Task: estimate the r2SCAN result for LaNiRhGaSn in No. 129.
Answer: hyperbolic bandwidth 0.00 eV and mean imaginary dielectric constant ε₂ due to interband transitions at wavelengths of 800 to 2500 nm 31

Task: estimate the r2SCAN result for ZnGa₂Al₂ in No. 72.
Answer: hyperbolic bandwidth 0.00 eV and mean imaginary dielectric constant ε₂ due to interband transitions at wavelengths of 800 to 2500 nm 90